Computed values

gas-phase CH3CH2I activation by Pt(PF3)3 through oxidative addition to yield Pt(C2H5)I(PF3)3 was studied in ωB97X-D3(BJ) (remark: the path may end in a higher isomer of the product), where its C-I distance (broken bond, in the product) equals 4.81 Å, its C-I Mayer bond order (broken bond, in the product) equals 0.16, its Pt-C distance (new bond in the product) equals 2.12 Å, its Pt-C Mayer bond order (new bond in the product) equals 0.84, its Pt-I distance (new bond in the product) equals 2.69 Å and its Pt-I Mayer bond order (new bond in the product) equals 0.58.